Computed values

3C-SiC in #216, (1 1 0) facet, H-terminated 7.7 Å slab
functional: DFT (PBE)
surface energy relative to the bulk and H2 molecules: -0.113 J/m²